rhombohedral Ra2AcSbO6 (R-3) by r²SCANh => magnetization M 0.00 μ_B/atom
orthorhombic Ta6Nb4Os2Au3(010) surface (Cmmm) by r2SCAN meta-GGA => specific surface energy 2.48 J/m^2
TiNbSi (P-62m) by r2SCAN meta-GGA => ρ 5.90 g/cc, energy relative to the most stable decomposition products -26 meV/atom, cohesive energy (E_coh) 5.98 eV atom⁻¹, DOS at E_F 0.59 per eV per atom
rhombohedral IrF6 (R-3) by r2SCAN meta-GGA => magnetization M 0.00 μ_B/atom